First-principles data

Task: estimate the DFT (PBEsol) result for Mo₂Zn (P-3m1).
Answer: single-crystal elastic constant C13 132.2 GPa, single-crystal elastic constant C33 380.7 GPa, single-crystal elastic constant C44 59.26 GPa, intraband plasma frequency ωp (isotropic average) 5.160 eV, in-plane Drude plasma frequency 5.383 eV and Drude plasma energy ħω_p along the c axis 4.683 eV

Q: What does DFT (PBEsol) give for C₂GeSnV₂ (P3m1)?
A: The volume per atom is 15.3 A^3/atom.

Q: What does r2SCAN meta-GGA give for AgCuRb₂Se₄Zn₂ (C2/m) (-0.8% uniaxial strain along [100])?
A: The frequency of the lowest Γ-point optical mode (negative values denote imaginary frequencies) is 23.08 cm^-1, the mean clamped-ion dielectric constant is 5.027 and the long-wavelength refractive index n∞ averaged over polarisation directions is 2.242.

Q: What does PET-OMAD-S (machine-learned potential) give for Ga₄PSb₃ (R3m)?
A: The formation enthalpy is -0.14 eV/atom.

Task: estimate the r2SCAN+D3(BJ) result for AgInTeSe (I212121).
Answer: volume per atom 30.4 A^3/atom

Task: estimate the PET-OMat-S (machine-learned potential) result for 27R-CSi (+2% uniaxial strain along [0001], other dimensions held).
Answer: E(ε) − E(0) 6.689 meV per atom and uniaxial tensile stress (negative in compression) 10.03 GPa

Task: estimate the r2SCAN meta-GGA result for Ca₄SSe₇Si₂ (Pm) (+0.8% biaxial strain in the (100) plane).
Answer: a-axis length 6.182 Å, length of lattice vector b 9.994 Å, c lattice constant 6.286 Å, D_calc 3.673 g/cm³, average nearest-neighbor distance ⟨dNN⟩ 2.417 Å and shortest Se–neighbor distance in the first coordination shell 2.268 Å

Task: estimate the HSE03 result for GeMgP₂ (P-4m2) (-1% uniaxial strain along [100]).
Answer: theoretical Eg 0.79 eV
Experimentally, unstrained GeMgP2 (sphalerite, F-43m) has a band gap of 2.0 eV.